Simulation summary

harmonic transition-state theory on rev-vdW-DF2 predicts that the reaction C2H4* → 2 CH2* on Ir(211) (remark: this method missed its lab check on barriers) has a log10 of the rate constant of the forward reaction in s⁻¹ at 200 °C of 2.4, a log10 of the rate constant of the forward reaction in s⁻¹ at 300 °C of 4.3, a log10 of the rate constant of the forward reaction in s⁻¹ at 400 °C of 5.7, a common logarithm of the rate constant of the back reaction in s⁻¹ per site, at 300 °C and unit coverages of 1.6 and a log10 γ at 300 °C, γ = reaction probability per gas-surface collision of 0.0.